[vdW-DF-cx] CsRb₂InBr₂Cl₂ (space group P2/m) (remark: doubtful): harmonic average of the effective mass of holes over crystal directions = 1.999 mₑ
[DFT (PBEsol)] Ba₃Sc₄O₉ (space group R-3m): harmonic average of the effective mass of holes over crystal directions = 1.198 mₑ, shear modulus (VRH average) = 67.12 GPa, E_VRH = 171.8 GPa, polycrystalline Poisson's ratio ν (Hill average) = 0.280, speed of sound (longitudinal, polycrystalline) = 6.367 km/s
[DFT-LDA] CuAgAl₂Se₄ (space group I-4): harmonic average of the effective mass of holes over crystal directions = 0.333 mₑ, shear modulus (VRH average) = 25.06 GPa, E_VRH = 67.58 GPa, highest Γ-point phonon frequency of the simulation cell = 370.1 cm^-1, energy relative to the composition-weighted average of AgAlSe₂ and CuAlSe₂ in their I-42d forms = 7.029 meV per atom, polycrystalline Poisson's ratio ν (Hill average) = 0.348
[DFT (PBEsol)] In2SnO5 (space group Cmcm): harmonic average of the effective mass of holes over crystal directions = 1.133 mₑ, shear modulus (VRH average) = 50.50 GPa, E_VRH = 136.2 GPa, polycrystalline Poisson's ratio ν (Hill average) = 0.349, speed of sound (longitudinal, polycrystalline) = 5.897 km/s
[r2SCAN meta-GGA] SrCaB4C4 (space group I422): harmonic average of the effective mass of holes over crystal directions = 0.513 mₑ, highest Γ-point phonon frequency of the simulation cell = 1271 cm^-1, energy relative to the composition-weighted average of CaB₂C₂ and SrB₂C₂ in their I4/mcm forms = 12.54 meV per atom
[HSE06+D3(BJ)] Mg₂V₂IBr₇ (space group Cm) (remark: not the ground state): harmonic average of the effective mass of holes over crystal directions = 2.080 mₑ, shear modulus (VRH average) = 14.27 GPa, E_VRH = 35.89 GPa, highest Γ-point phonon frequency of the simulation cell = 289.5 cm^-1, largest local spin magnetic moment μ_spin = 2.707 μ_B, energy relative to the composition-weighted average of MgVI₄ and MgVBr₄ in their P2/m forms = 6.446 meV per atom
[HSE06 hybrid DFT] HgHfO3 (space group R-3c): harmonic average of the effective mass of holes over crystal directions = 3.123 mₑ, highest Γ-point phonon frequency of the simulation cell = 764.4 cm^-1
[DFT (PBEsol)] NaBaAs (space group P4/nmm): harmonic average of the effective mass of holes over crystal directions = 0.272 mₑ, shear modulus (VRH average) = 19.14 GPa, E_VRH = 47.96 GPa, C11 = 64.49 GPa, C12 = 14.55 GPa
[SCAN] Ca₂AsPS₆ (space group R3): harmonic average of the effective mass of holes over crystal directions = 1.653 mₑ
[r²SCAN+D3(BJ)-ATM] Mg₂BeO₃ (space group Cc) (remark: doubtful): harmonic average of the effective mass of holes over crystal directions = 1.216 mₑ
[DFT (PBEsol)] KSbF₆ (space group R-3) (remark: doubtful): harmonic average of the effective mass of holes over crystal directions = 7.606 mₑ
[r2SCAN meta-GGA] Ge₆SiO₈ (space group F-43m) (remark: doubtful): harmonic average of the effective mass of holes over crystal directions = 3.463 mₑ
[r2SCAN meta-GGA] HfZrN₂Se (space group C2/m): harmonic average of the effective mass of holes over crystal directions = 0.426 mₑ, highest Γ-point phonon frequency of the simulation cell = 681.3 cm^-1, energy relative to the composition-weighted average of Hf₂N₂Se and Zr₂N₂Se in their P-3m1 forms = 0.277 meV per atom
[MS2] Ba₂SrPbSe₄ (space group P2/m) (remark: doubtful): harmonic average of the effective mass of holes over crystal directions = 0.629 mₑ
[LMBJ] Rb₂CaThTe₄ (space group P2/m) (remark: doubtful): harmonic average of the effective mass of holes over crystal directions = 0.727 mₑ
[DFT (PBEsol)] CdHgBe₄S₆ (space group P3m1): harmonic average of the effective mass of holes over crystal directions = 0.656 mₑ, shear modulus (VRH average) = 35.32 GPa, E_VRH = 92.02 GPa, C11 = 117.8 GPa, C12 = 47.27 GPa
[HSE06+D3(BJ)] YBi3Se4F4 (space group P3m1): harmonic average of the effective mass of holes over crystal directions = 1.010 mₑ, shear modulus (VRH average) = 22.99 GPa, E_VRH = 58.24 GPa, C11 = 127.2 GPa, C12 = 55.26 GPa, C13 = 24.32 GPa
[AM05] K₂Li₂SeTe (space group P4mm) (remark: doubtful): harmonic average of the effective mass of holes over crystal directions = 0.703 mₑ
[DFT (PBEsol)] ordered ZnSe₀.₇₅Te₀.₂₅ (space group Cm): harmonic average of the effective mass of holes over crystal directions = 0.238 mₑ, shear modulus (VRH average) = 26.53 GPa, E_VRH = 69.35 GPa, polycrystalline Poisson's ratio ν (Hill average) = 0.307, speed of sound (longitudinal, polycrystalline) = 4.170 km/s
[r2SCAN meta-GGA] Al₃NP₂ (space group Imm2): harmonic average of the effective mass of holes over crystal directions = 0.496 mₑ
[LAK] MgAl₂Te₄ (space group I-4): harmonic average of the effective mass of holes over crystal directions = 0.446 mₑ
[HLE16] Hg₂Zn₂S₃Se (space group R3m): harmonic average of the effective mass of holes over crystal directions = 0.459 mₑ
[DFT (PBEsol)] LiAl₂TaO₆ (space group Pnnm): harmonic average of the effective mass of holes over crystal directions = 1.674 mₑ, shear modulus (VRH average) = 106.6 GPa, E_VRH = 268.1 GPa, polycrystalline Poisson's ratio ν (Hill average) = 0.257, speed of sound (longitudinal, polycrystalline) = 7.553 km/s
[r2SCAN meta-GGA] ordered Sc₀.₆In₀.₄N (space group I4/mmm): harmonic average of the effective mass of holes over crystal directions = 0.542 mₑ, shear modulus (VRH average) = 132.0 GPa, E_VRH = 324.6 GPa, C11 = 400.9 GPa, C12 = 77.37 GPa
[MS2] ScPdP (space group F-43m): harmonic average of the effective mass of holes over crystal directions = 0.223 mₑ
[r²SCAN+D3(BJ)] InGa₃Se₄I₄ (space group P1): harmonic average of the effective mass of holes over crystal directions = 0.654 mₑ, highest Γ-point phonon frequency of the simulation cell = 275.6 cm^-1, energy relative to the composition-weighted average of GaSeI and InSeI in their C2/m forms = 3.652 meV per atom
[DFT (PBEsol)] BaHfV2O8 (space group P-3m1) (remark: doubtful): harmonic average of the effective mass of holes over crystal directions = 2.217 mₑ
[DFT (PBEsol)] KLiHgTe₂ (space group I-4m2): harmonic average of the effective mass of holes over crystal directions = 0.148 mₑ, shear modulus (VRH average) = 8.20 GPa, E_VRH = 21.88 GPa, C11 = 48.32 GPa, C12 = 6.87 GPa
[r2SCAN meta-GGA] Rb₂AcYTe₂S₂ (space group P2/m): harmonic average of the effective mass of holes over crystal directions = 0.467 mₑ, highest Γ-point phonon frequency of the simulation cell = 217.5 cm^-1, energy relative to the composition-weighted average of Rb₂AcYTe₄ and Rb₂AcYS₄ in their P2/m forms = 41.43 meV per atom
[MGGAC] ScTlGeCl₆ (space group P312): harmonic average of the effective mass of holes over crystal directions = 2.112 mₑ
[r2SCAN meta-GGA] Rb3Cl2Br (space group P-3m1) (remark: doubtful): harmonic average of the effective mass of holes over crystal directions = 2.747 mₑ
[r2SCAN meta-GGA] RbLi₂Sb (space group Fm-3m): harmonic average of the effective mass of holes over crystal directions = 0.266 mₑ